Simulation summary

When Sr2CuO2Br2 (I4/mmm) is calculated with HSE06+D3, the calculated band gap is 2.72 eV.
In the lab, Bi3O4Cl (C2/c) shows an optical gap of 2.79 eV (powder, indirect). We ran mTASK on monoclinic Bi3O4Cl (C2/c) (on the r2SCAN structure) and found that its calculated band gap is 4.09 eV.